DFT results

Task: estimate the r2SCAN+rVV10 result for Ce-doped antipolar orthorhombic Pbca Hf0.5Zr0.5O2 with 12.5% of the cation sites occupied by Ce (epitaxially strained to the (111) plane of the polar phase at +2% biaxial strain, in its own lowest-energy orientation, single Hf14Zr14Ce4O64 SQS) (remark: not checked against measurements).
Answer: smallest pseudocubic lattice constant 5.128 angstrom, intermediate axis length of the pseudocubic unit cell 5.160 angstrom and longest pseudocubic axis 5.319 angstrom

Task: estimate the r2SCAN+rVV10 result for antipolar Pbca Hf0.5Zr0.5O2 co-doped with 6.25% Al and 3.12% Ti on the cation sublattice and charge-compensated by 1.56% vacancies on the O sublattice (zero stress, one Zr15Hf14Al2TiO63 special quasirandom structure (SQS)) (remark: not checked against measurements).
Answer: smallest pseudocubic lattice constant 4.992 angstrom, intermediate axis length of the pseudocubic unit cell 5.032 angstrom and longest pseudocubic axis 5.206 angstrom

Q: What does LDA give for polar orthorhombic (Pca21) ZrO2 with La on 6.25% of the cation sites and Ta on 6.25% of the cation sites (clamped to the polar phase's (001) plane at -2% biaxial strain, in its own lowest orientation, one quasi-random Zr28La2Ta2O64 cell) (remark: not checked against measurements)?
A: The smallest pseudocubic lattice constant is 4.951 angstrom, the intermediate axis length of the pseudocubic unit cell is 5.125 angstrom and the longest pseudocubic axis is 5.254 angstrom.

Task: estimate the LDA result for ZrO2 + 12.5 at.% Al (cation basis), orthorhombic Pbca, antipolar, with 3.12% of O sites empty to balance the dopant charge (epitaxially strained to the (001) plane of the polar phase at 0% biaxial strain, in its own lowest-energy orientation, single Zr28Al4O62 SQS) (remark: not checked against measurements).
Answer: smallest pseudocubic lattice constant 4.965 angstrom, intermediate axis length of the pseudocubic unit cell 4.984 angstrom and longest pseudocubic axis 5.170 angstrom

Task: estimate the r²SCAN result for ZrO2 + 6.25 at.% Ga (cation basis), orthorhombic Pbca, antipolar, with 1.56% of O sites empty to balance the dopant charge (epitaxially strained to the (001) plane of the polar phase at 0% biaxial strain, in its own lowest-energy orientation, single Zr30Ga2O63 SQS) (remark: not checked against measurements).
Answer: smallest pseudocubic lattice constant 5.036 angstrom, intermediate axis length of the pseudocubic unit cell 5.062 angstrom and longest pseudocubic axis 5.281 angstrom

Task: estimate the r2SCAN+rVV10 result for the antipolar Pbca polymorph of ZrO2 containing 12.5% vanadium in its cation sublattice and 6.25% nitrogen in its anion sublattice (zero stress, one Zr28V4O60N4 special quasirandom structure (SQS)) (remark: not checked against measurements).
Answer: smallest pseudocubic lattice constant 4.989 angstrom, intermediate axis length of the pseudocubic unit cell 5.060 angstrom and longest pseudocubic axis 5.220 angstrom

Task: estimate the r2SCAN+rVV10 result for ZrO2 + 6.25 at.% Mg (cation basis), orthorhombic Pbca, antipolar, with 3.12% of O sites empty to balance the dopant charge (epitaxially strained to the (111) plane of the polar phase at 0% biaxial strain, in its own lowest-energy orientation, single Zr30Mg2O62 SQS) (remark: not checked against measurements).
Answer: smallest pseudocubic lattice constant 5.052 angstrom, intermediate axis length of the pseudocubic unit cell 5.118 angstrom and longest pseudocubic axis 5.236 angstrom

Q: What does GGA-PBEsol give for non-polar orthorhombic (Pbcn) HfO2 with La on 6.25% of the cation sites and Ta on 6.25% of the cation sites (clamped to the polar phase's (001) plane at -2% biaxial strain, in its own lowest orientation, one quasi-random Hf28La2Ta2O64 cell) (remark: not checked against measurements)?
A: The smallest pseudocubic lattice constant is 4.955 angstrom, the intermediate axis length of the pseudocubic unit cell is 5.146 angstrom and the longest pseudocubic axis is 5.674 angstrom.